compound  case  theory  remark  core-level C 1s binding energy (from the vacuum level of the adsorbate-free surface, calibrated to one measured line) [eV]
(101)-oriented α-cristobalite SiO2 with a single-silanol surface concentration of 4.9 × 10¹⁴ cm⁻²  C atom (in C12H21O5Ti; bonded to O and 3 C; one of 2 alike) of the adsorbed product of the step O-Ti(C5Me5)(OMe)2* + O3 → O-Ti(OMe)2(C5Me5O3)* (earlier: Ti(C5Me5)(OMe)3 binds at O-H and loses OMe as MeOH), coverage 0.61 per nm²  HSE06 ΔSCF on r2SCAN+rVV10 geometries  its lab check passed, but had no case like this; the product may have lower forms  292.11
clean (1-102) face of Al2O3 in the alpha phase  C atom (bonded to 3 H and C) of intact adsorbed EtSH, coverage 0.82 per nm²  r2SCAN ΔSCF on r2SCAN+rVV10 geometries  its lab check passed, but had no case like this; at best metastable, as a reacted form is lower  290.57